First-principles data

gas-phase silylation reaction ReF$_6$ + Si$_2$H$_6$ → Re(SiH$_3$)F$_5$ + SiH$_3$F by ωB97X-D3(BJ) → Re-Si bond length in the first product (bond formed by the reaction) 2.50 Å, Mayer bond order of the first product's new rhenium–silicon bond 0.91, Hirshfeld atomic charge of rhenium in product 1 0.72 e, interatomic distance R(Si-F) of the newly created bond in the second product 1.61 Å, Mayer bond order (MBO) of the newly formed Si–F bond in the second product 1.06, Hirshfeld atomic charge of Si in the second reaction product 0.43 e